Computed values

crystal  space group  system  functional  result
FePd2Cu  I4/mmm  spins up-up-down-down  LDA  net moment 0.00 μB/atom
tetragonal Ti<sub>4</sub>WCu<sub>3</sub>  P4/mmm  -  PBEsol  energy of formation -0.05 eV/atom